Simulation summary

Within r2SCAN meta-GGA, substitutional S on Si sites at the (011) twin boundary in C54 TiSi$_2$ (solute coverage 0.88 nm⁻², axes a < b < c) (remark: not checked against measurements; the solute's site lies off the boundary plane) is found to have a lowest segregation energy relative to the same kind of site in bulk TiSi$_2$ (negative if bound) of 0.05 eV.